Computed values

We ran PET-MAD-S 1.6 (machine-learned potential) on tetragonal BaLa2ZnTe5 (space group I4/mcm) and found that its E_f is -1.63 eV atom⁻¹.
When trigonal potassium aluminium molybdate (space group P-3m1) is calculated with mBEEF, the E_f is -2.55 eV atom⁻¹.
We ran vdW-DF2 on Ag5Se (space group P-62m) and found that its E_f is 0.03 eV atom⁻¹.
When orthorhombic SrCaAl4Pt2Pb2 (space group Amm2) is calculated with DFT (PBEsol), the E_f is -0.63 eV atom⁻¹.
We ran RPA@r²SCAN on orthorhombic TaVN2 (space group Pmm2) and found that its E_f is -1.18 eV atom⁻¹.
We ran rVV10 on rhombohedral VZrCN (space group R3m) and found that its E_f is -0.99 eV atom⁻¹.
When orthorhombic Ga6PAs4Sb (space group Pmm2) is calculated with OFR2, the E_f is -0.35 eV atom⁻¹.
When Cd4ZnSeTe4 (space group I-4m2) is calculated with PET-OMAD-S (machine-learned potential), the E_f is -0.41 eV atom⁻¹.
We ran r²SCAN+rVV10 on trigonal HfVS2Te2 (space group P-3m1) and found that its E_f is -0.90 eV atom⁻¹.
We ran DFT (r2SCAN) on monoclinic MoTa2W3 (space group P2/m) and found that its E_f is -0.08 eV atom⁻¹.
When Mg2SnPbPAs3 (space group P1) is calculated with DFT (r2SCAN), the E_f is -0.34 eV atom⁻¹.
When Ba2Sr3Pd (space group Immm) is calculated with hybrid DFT (HSE06), the E_f is -0.26 eV atom⁻¹.
We ran DFT (r2SCAN) on trigonal MgYNi2Bi2 (space group P-3m1) and found that its E_f is -0.33 eV atom⁻¹.
When orthorhombic Al2Sn2Se3S (space group Fmm2) is calculated with DFT (r2SCAN), the E_f is -0.71 eV atom⁻¹.
When orthorhombic Sn2SbAs5 (space group Fmm2) is calculated with DFT (r2SCAN), the E_f is 0.01 eV atom⁻¹.
We ran DFT (PBEsol) on tetragonal Hf3RuGa2 (space group P4/mmm) and found that its E_f is -0.46 eV atom⁻¹.
When trigonal CsLi5Bi2 (space group P3m1) is calculated with DFT (r2SCAN), the E_f is -0.58 eV atom⁻¹.
We ran PET-OMat-S (machine-learned potential) on trigonal ScAgTe2 (space group P-3m1) and found that its E_f is -0.78 eV atom⁻¹.
We ran RPA@r²SCAN on rhombohedral MgHfN2 (space group R-3m) and found that its E_f is -1.60 eV atom⁻¹.
When trigonal Sn4SSe7 (space group P3m1) is calculated with HSE06+D3(BJ) (remark: doubtful: it includes the strain energy of another functional's geometry), the E_f is -0.45 eV atom⁻¹.
We ran DFT (LDA) on monoclinic Li2SiSeS2 (space group Cc) (remark: doubtful: it includes the strain energy of another functional's geometry) and found that its E_f is -1.07 eV atom⁻¹.
When Ca2GeP2 (space group Cmc21) is calculated with PBEsol+SOC (remark: doubtful: it includes the strain energy of another functional's geometry), the E_f is -0.84 eV atom⁻¹.
We ran DFT (r2SCAN) on 2H-AuAlO2 and found that its E_f is -2.13 eV atom⁻¹.
We ran LAK on tetragonal VMnIn (space group I4mm) (remark: doubtful: it includes the strain energy of another functional's geometry) and found that its E_f is 0.39 eV atom⁻¹.